Simulation summary

With r2SCAN shifted to the HSE06 gap, we obtain for Li$_{6}$CaCeO$_{6}$ (P-31c) a zero-frequency electronic refractive index of 1.78, an ε$_{inf}$ of 3.18, a refractive index at 589 nm of 1.82, a long-wavelength refractive-index anisotropy of 0.032, an optical anisotropy Δn (589 nm) of 0.036 and an Abbe number (ν$_{d}$) of 33.